Computed values

Within DFT-r2SCAN, B2CMo2N3TaZr3 (Amm2) is found to have a magnetization M of 0.0 μB/atom.
Within DFT-r2SCAN, TaFeAl2 (P3m1) is found to have a magnetization M of 0.5 μB/atom.
Within r2SCAN+rVV10, CdMgS2 (P2/m) is found to have a magnetization M of 0.0 μB/atom.
Within DFT-r2SCAN, Al4Ni3 (Cmmm) is found to have a magnetization M of 0.0 μB/atom.